Simulation summary

GeSi5 (space group Imm2) | PBE | directional harmonic mean hole mass ⟨1/mh*⟩⁻¹: 0.201 m_e
CaSn3O4 (space group Cm), at 2 GPa | PBEsol (remark: doubtful) | directional harmonic mean hole mass ⟨1/mh*⟩⁻¹: 1.058 m_e
TaAlO4 (space group Cm), Cm-ordered, unlike-pair fraction 50% | r2SCAN | ρ: 5.935 g/cc | mean NN distance: 1.819 angstrom [experiment: TaAlO4 (alumotantite, Pbcn): density 7.47 g/cm³]
ordered Mg0.5Zn0.5O (space group Cm) | SevenNet-0 (machine-learned potential) | average volume per atom: 12.3 Å^3/atom